Calculated properties

gaseous ZrEtCl3, name: trichloro(ethyl)zirconium by binary-encounter-Bethe (BEB) theory on G0W0 levels//ωB97X-D3(BJ) (remark: not checked against measurements) -> electron-impact total ionization cross section (TICS) at 100 eV 19.7 Å², electron-impact total ionization cross section (TICS) at 200 eV 15.3 Å², electron-impact total ionization cross section (TICS) at 500 eV 8.80 Å², electron-impact total ionization cross section (TICS) at 1000 eV 5.29 Å²